r²SCAN predicts that an O atom (bonded to 4 Zn; 3.20 Å from the defect) at an O vacancy (charge +2; the missing O was bonded to 4 Zn; nearest metals Zn at 1.9 Å, Zn at 2.3 Å, Zn at 2.3 Å, Zn at 2.6 Å and Zn at 3.1 Å) in a-InZnO (In:Zn = 1:5) (remark: such values missed their lab check; a learned potential made the glass) has a quadrupole coupling C_Q of ¹⁷O of 3.03 MHz and a field-gradient asymmetry η of 0.56.